Computed values

N12-SX predicts that RbO2Cl in Cmcm (+1% biaxial strain in the (001) plane, other dimensions held) has a computed minimum vertical band gap of 4.837 eV.